DFT results

| Crystal | Symmetry | System | Method | Remark | Result |
|---|---|---|---|---|---|
| monoclinic In3GaSe2S2 | Cm | Bi_Se defect (next to 1 Ga and 2 In), 1 in every 6 substituted | r2SCAN+D4 | - | net spin moment of the cell 1 μB; largest spin moment on one atom 0.274 μB |
| MgLa2ZrO6 | P21/c | Sc substituting for Zr, 1 in 4 | r²SCAN | - | net spin moment of the cell 1 μB; largest spin moment on one atom 0.094 μB |
| orthorhombic LaCuO3 (lanthanum copper oxide) | Ama2 | Hf_La defect, 1 in every 6 substituted | GGA-PBEsol | - | net spin moment of the cell 1 μB; largest spin moment on one atom 0.168 μB |
| monoclinic CsRbTe3 (cesium rubidium telluride) | Cc | As_Te defect (5-fold site), 1 in every 18 substituted | revPBE0 | - | net spin moment of the cell 1 μB; largest spin moment on one atom 0.352 μB |
| BiAlO3 | P4mm | Ti substituting for Al, 1 in 8 | r²SCAN | doubtful: the moment doesn't fit the electron count, so bands are partly filled on this k-mesh | net spin moment of the cell 0.741 μB; largest spin moment on one atom 0.491 μB |
| tetragonal GeS2 | I-42d | Nb_Ge defect, 1 in every 10 substituted | r²SCAN | - | net spin moment of the cell 1 μB; largest spin moment on one atom 0.538 μB |
| tetragonal YSeF | P4/nmm | neutral V_Y defect, 24-site supercell | r²SCAN | doubtful: the moment doesn't fit the electron count, so bands are partly filled on this k-mesh | net spin moment of the cell 0.778 μB; largest spin moment on one atom 0.373 μB |
| orthorhombic CaV2O5 (calcium vanadium oxide) | Pmmn | In_V defect, 1 in every 8 substituted | AK13 | not the ground state | net spin moment of the cell 6 μB; largest spin moment on one atom 1.076 μB |
| CsSrCl3 | P4/mbm | Se substituting for Cl (2-fold site), 1 in 18 | r2SCAN+rVV10 | - | net spin moment of the cell 1 μB; largest spin moment on one atom 0.738 μB |
| triclinic Ba2LaRuO6 (barium lanthanum ruthenium oxide) | P-1 | Se_O defect (site 3 of 3), 1 in every 24 substituted | r²SCAN | not the ground state; doubtful: two programs disagree under PBEsol | net spin moment of the cell 12 μB |
| ferroelectric LiTaO3 | - | Se_Li defect, 1 in every 8 substituted | TASK | - | net spin moment of the cell 0.999 μB; largest spin moment on one atom 0.514 μB |
| triclinic LiMnAsO5 | P-1 | neutral V_Li defect, 32-site supercell | mBEEF | doubtful: a reported test of magnetic order or of stability may not show what is said of it | net spin moment of the cell 1 μB |
| monoclinic InAl3P4 (indium aluminum phosphide) | Pc | neutral V_In defect, 32-site supercell | r²SCAN | doubtful: the cell, or its vacuum, may be too small for this result | net spin moment of the cell 1 μB; largest spin moment on one atom 0.395 μB |
| InGaAl5P7 | R3m | neutral P vacancy (site 5 of 7), 42-atom cell | PBEsol+D3(BJ) | doubtful: the moment doesn't fit the electron count, so bands are partly filled on this k-mesh | net spin moment of the cell 0.859 μB; largest spin moment on one atom 0.207 μB |
| rock salt CrN | - | Ti_Cr defect, 1 in every 16 substituted | GGA-PBEsol | not the ground state; doubtful | net spin moment of the cell 29.06 μB |
| monoclinic YSc3In2N6 (yttrium scandium indium nitride) | C2 | neutral V_Sc defect (site 3 of 3), 36-site supercell | r²SCAN | - | net spin moment of the cell 3 μB; largest spin moment on one atom 0.403 μB |
| 24R-SiC | - | Zn_Si defect (site 1 of 8), 4.17% Zn-doped | GGA-PBEsol | doubtful: the cell isn't fully relaxed | net spin moment of the cell 0.876 μB; largest spin moment on one atom 0.129 μB |
| rhombohedral SrRuO3 (strontium ruthenium oxide) | R-3c | neutral V_Ru defect, 30-site supercell | HSEsol | - | net spin moment of the cell 14 μB; largest spin moment on one atom 1.644 μB |
| cubic Sn6SiO8 | F-43m | Bi_Sn defect, 16.7% Bi-doped | r2SCAN+rVV10 | doubtful: the cells may be in different spin or electronic states, so their differences needn't come from the stated change | net spin moment of the cell 1 μB; largest spin moment on one atom 0.457 μB |
| geikielite (MgTiO3) | - | Te_Mg defect, 1 in every 8 substituted | r2SCAN+rVV10 | - | net spin moment of the cell 2 μB; largest spin moment on one atom 0.329 μB |
| stannite Cu2HgSnSe4 | I-42m | V substituting for Sn, 1 in 5 | LDA | - | net spin moment of the cell 0.926 μB; largest spin moment on one atom 1.442 μB |
| M-type GdTaO4 | C2/c | F substituting for O (4-fold site), 1 in 16 | r²SCAN | - | net spin moment of the cell 27 μB; largest spin moment on one atom 6.724 μB |
| PdSeO3 | - | neutral V_Pd defect in a sheet, 40-site supercell | BLYP | doubtful: the moment doesn't fit the electron count, so bands are partly filled on this k-mesh | net spin moment of the cell 1.491 μB; largest spin moment on one atom 0.265 μB |
| Cd2HgZn3Se6 | P3m1 | neutral H interstitial, 36-atom cell | LDA | doubtful: the moment doesn't fit the electron count, so bands are partly filled on this k-mesh | net spin moment of the cell 0.776 μB; largest spin moment on one atom 0.315 μB |
| triclinic CaGe2O5 | P-1 | Re_Ge defect (site 1 of 3), 1 in every 8 substituted | r2SCAN+D3(BJ)-ATM | - | net spin moment of the cell 3 μB; largest spin moment on one atom 1.668 μB |
| CdZnSe2 | Pmn21 | neutral Cd vacancy, 32-atom cell | TASK | doubtful: the moment doesn't fit the electron count, so bands are partly filled on this k-mesh | net spin moment of the cell 1.088 μB; largest spin moment on one atom 0.152 μB |
| trigonal Al2PAs | P3m1 | Si_Al defect (site 5 of 8), 1 in every 32 substituted | LDA | doubtful: the moment doesn't fit the electron count, so bands are partly filled on this k-mesh | net spin moment of the cell 0.551 μB; largest spin moment on one atom 0.062 μB |
| tetragonal Sc4AlN5 (scandium aluminum nitride) | I4/m | neutral V_Sc defect, 30-site supercell | r²SCAN | doubtful: the moment doesn't fit the electron count, so bands are partly filled on this k-mesh | net spin moment of the cell 1.233 μB; largest spin moment on one atom 0.325 μB |
| tetragonal SrHfO3 | I4/mcm | In_Sr defect, 1 in every 8 substituted | LDA | - | net spin moment of the cell 0.999 μB; largest spin moment on one atom 0.358 μB |
| rhombohedral SrB2PtO6 | R-3 | Ge_B defect, 25% Ge-doped | TASK | - | net spin moment of the cell 0.998 μB; largest spin moment on one atom 0.432 μB |
| rhombohedral RbK2LaI6 (rubidium potassium lanthanum iodide) | R3 | neutral V_K defect (site 1 of 2), 30-site supercell | r2SCAN+D4 | - | net spin moment of the cell 0.988 μB; largest spin moment on one atom 0.152 μB |
| trigonal MgH6Cu3O6Cl2 | P-3m1 | neutral Cl_i defect, 36-site supercell | LDA | - | net spin moment of the cell 5.044 μB; largest spin moment on one atom 0.507 μB |